Simulation summary

| Formula | Symmetry | System | Theory | Remark | Result |
|---|---|---|---|---|---|
| bare amorphous InGaZnO4 | - | C atom (bonded to O and 2 C) of intact adsorbed hexafluoroacetylacetone (enol), coverage 0.86 per nm² | r²SCAN+rVV10 | one small patch, and a learned potential made the glass; at best metastable, as a reacted form is lower; a bond of the surface opens | bond length C-O 1.33 Å; shortest bond length C-C 1.34 Å; longest bond length C-C 1.51 Å; height above the adsorbate-free surface's top heavy atom 1.0 Å |
| gaseous acetone | - | C atom (bonded to O and 2 C), isolated molecular species | r²SCAN+rVV10 | - | bond length C-O 1.21 Å; bond length C-C 1.51 Å |
| bare CoSi2(111), ending in a Si-Co-Si trilayer | - | C atom (bonded to O and 2 C, and to Co of the surface) of intact adsorbed acetylacetone (enol), coverage 0.91 per nm² | r²SCAN+rVV10 | - | bond length C-O 1.48 Å; shortest bond length C-C 1.51 Å; longest bond length C-C 1.52 Å; bond length C-Co (to the surface) 2.08 Å; height above the adsorbate-free surface's top heavy atom 1.5 Å |
| monoclinic Ga2O3 | - | C–Ti defect pair (C_O–Ti_Ga), charge +1, at a 3-fold site of O and a 6-fold site of Ga, Cs symmetry | HSE06 at r²SCAN's lattice | - | bond length C-O (at the defect) 1.532 Å |
| Mo(110) (clean surface) | - | C atom (in CO; bonded to O, and to 3 Mo of the surface) of the adsorbed product of the step CoCp(CO)2 → Co(C5H5)(CO)* + CO*, coverage 0.89 × 10¹⁴ cm⁻² | r²SCAN+rVV10 | the product may have lower forms | bond length C-O 1.28 Å; shortest bond length C-Mo (to the surface) 1.96 Å; longest bond length C-Mo (to the surface) 2.32 Å; height above the adsorbate-free surface's top heavy atom 1.4 Å |
| sapphire (Al2O3) | - | C–Hf defect pair (C_O–Hf_Al), C1 geometry, q = +1 | HSE06 at r²SCAN's lattice | - | bond length C-O (at the defect) 1.671 Å |
| W(110) (clean surface) | - | C atom (in C5MoO5; bonded to O and Mo, and to 3 W of the surface; one of 2 alike) of reacted Mo(CO)6 (split into C5MoO5 (on W) and CO (on W)), coverage 0.88 × 10¹⁴ cm⁻² | r²SCAN+rVV10 | other products may be lower | bond length C-O 1.32 Å; bond length C-Mo 2.19 Å; shortest bond length C-W (to the surface) 2.19 Å; longest bond length C-W (to the surface) 2.25 Å; height above the adsorbate-free surface's top heavy atom 1.5 Å |
| α-quartz SiO2 | P3221 | Al on Si's site next to C on O's site, charge +3, C1 symmetry | PBEsol at r²SCAN's lattice | the structure may be metastable in r2SCAN | bond length C-O (at the defect) 1.123 Å |
| Ir(111), with a quarter layer of O in fcc hollows (2×2) | - | C atom (bonded to O and 2 C, and to O of the surface) of intact adsorbed acetylacetone (enol), coverage 0.98 per nm² | r²SCAN+rVV10 | a bond of the surface opens | bond length C-O 1.51 Å; shortest bond length C-C 1.52 Å; longest bond length C-C 1.54 Å; bond length C-O (to the surface) 1.35 Å; height above the adsorbate-free surface's top heavy atom 1.3 Å |
| clean (100)-oriented TiN surface | - | C atom (bonded to O, and to Ti of the surface) of intact adsorbed CO, coverage 0.86 × 10¹⁴ cm⁻² | r²SCAN+rVV10 | - | bond length C-O 1.14 Å; bond length C-Ti (to the surface) 2.14 Å; height above the adsorbate-free surface's top heavy atom 2.1 Å |
| gaseous hexacarbonylchromium (Cr(CO)6) | - | C atom (bonded to O and Cr; one of 6 alike), isolated molecular species | r²SCAN+rVV10 | - | bond length C-O 1.14 Å; bond length C-Cr 1.89 Å |
| (-111)-oriented monoclinic HfO2 after surface hydroxylation (2.3 × 10¹⁴ terminal and 2.3 × 10¹⁴ bridging OH groups/cm²) | - | C atom (bonded to O and Mo; one of 5 alike) of intact adsorbed Mo(CO)6, coverage 0.76 × 10¹⁴ cm⁻² | r²SCAN+rVV10 | a bond of the surface opens | bond length C-O 1.17 Å; bond length C-Mo 1.99 Å; height above the adsorbate-free surface's top heavy atom 1.1 Å |